DFT results

r2SCAN+rVV10 run on monoclinic Zr3AsTe3 (space group P21/m) finished: formation energy = -1.14 eV atom⁻¹
DFT (r2SCAN) run on orthorhombic Ba4Pt3Zn (space group Pmm2) finished: real relative permittivity (n² − k²) at 633 nm = 3.6, imaginary permittivity ε″ at 633 nm = 14
DFT (r2SCAN) run on trigonal Mg3Ag2Ga4Al2 (space group P-3m1) finished: L* = 87, a* (CIELAB colour) = -1, CIELAB b* = 0.00, C*ab = 1
DFT (r2SCAN) run on orthorhombic V5Cr (space group Cmmm) finished: magnetization M = 0.15 Bohr magnetons per atom
DFT (r2SCAN) run on monoclinic Zr4Nb2C3As3 (space group C2/c) finished: volume = 15.7 Å³/atom
DFT (r2SCAN) run on orthorhombic Ni5GaB2 (space group Immm) finished: L* = 78, a* (CIELAB colour) = 2, CIELAB b* = 5, C*ab = 5
r2SCAN+rVV10 run on orthorhombic Ta2NiTeSe4 (space group Cmcm) finished: average Bader volume per Ni atom = 12.8 Å3, average Bader volume per Ta atom = 13.4 Å3, average Bader volume per Te atom = 31.1 Å3, average Bader volume per Se atom = 28.5 Å3
DFT (r2SCAN) run on Ca2HfTiN4 (space group P2/m) finished: elastic constant C44 = 130 GPa, elastic constant C55 = 131 GPa, elastic constant C66 = 146 GPa, elastic constant C15 = -7.5 GPa, elastic constant C25 = 6.6 GPa, elastic constant C35 = -0.3 GPa